Simulation summary

- bcc Mo: r2SCAN meta-GGA (remark: doubtful: two programs disagree under PBEsol) dimensionless electron–phonon coupling λ_el-ph 0.420; vs lab value: electron–phonon coupling constant = 0.41 (bcc)
- ZrNbSi in Ima2, No. 46, fixed ZrWSi cell: DFT (PBEsol) dimensionless electron–phonon coupling λ_el-ph 0.355, electron mean free path at room temperature 5.892 nm
- Zr2AuAg in Pmm2, on the lattice of Zr2AuZn: r2SCAN meta-GGA dimensionless electron–phonon coupling λ_el-ph 0.816, electron mean free path at room temperature 2.352 nm
- ordered Mg3Ga0.5Al0.5 in Amm2, No. 38: DFT (PBEsol) dimensionless electron–phonon coupling λ_el-ph 0.491, electron mean free path at room temperature 10.38 nm
- TaTiN2 in Cmc21, on the lattice of TaWN2: DFT (PBEsol) dimensionless electron–phonon coupling λ_el-ph 0.432, electron mean free path at room temperature 3.753 nm
- YScIrZn in F-43m, No. 216: r2SCAN meta-GGA dimensionless electron–phonon coupling λ_el-ph 0.429, electron mean free path at room temperature 5.938 nm
- PdCoO2 delafossite, [11-20]–[0001] shear strain: +2.4%: DFT (PBEsol) dimensionless electron–phonon coupling λ_el-ph 0.053, electron mean free path at room temperature 47.61 nm
- ordered Ta0.5Nb0.5W in Pm, No. 6, fixed TaW2Mo cell: DFT (PBEsol) dimensionless electron–phonon coupling λ_el-ph 0.282, electron mean free path at room temperature 14.64 nm